Computed values

compound, symmetry, method, remark, ΔE_mix vs. Pm-3m CsScBr3 and Pm-3m CsScCl3 [meV atom⁻¹]
CsScBr2Cl, "P4/mmm, tetragonal", PBE, doubtful: the cell and its end members may not have kept one structure, 3.944